First-principles data

compound & system & method & remark & substitution energy [eV] \\
\hline
B27 titanium monosilicide & Ag atom occupying a Si lattice site, 1 in 16 & r²SCAN+SOC & doubtful: it includes the strain energy of another functional's geometry & 2.6 \\